In3AlGa2As3Sb3 (P31m) by r²SCAN → transverse acoustic velocity vT in polycrystalline form 2.400 km/s, Debye temperature derived from elastic moduli 259.5 K